DFT results

ZrTiPd2 [P4/mmm] by DFT (LDA) → near-Fermi-level density of states (DOS, window half-width ≈ 0.4 eV) 1.098 states/eV per atom
MgPt5Zn4 [P4/mmm], (101) surface, 8.5 Å film by DFT (PBEsol) → surface energy per unit area 1.95 J m⁻²